Computed values

| crystal | symmetry | method | result |
|---|---|---|---|
| sodium lutetium fluoride NaLuF₄ | Cmc2₁ | r²SCAN | volumetric mass density 4.54 g/cm3; atomization energy per atom 5.31 eV per atom |
| lithium zinc molybdenum nitride Li₂ZnMo₂N₄ | R3̄m | GGA-PBEsol | volumetric mass density 6.61 g/cm3 |